DFT results

Q: What does RPBE//rev-vdW-DF2 give for HCHO on the hfac-covered Rh(111) surface (1.3 hfac nm⁻²) (1.57 nm² cell, hfac: hexafluoroacetylacetonate) (remark: the same calculation in rev-vdW-DF2 missed its lab check on clean surfaces; the clean surface's cell may differ in width)?
A: The change in adsorption energy from the clean surface (positive if weaker) is 0.01 eV.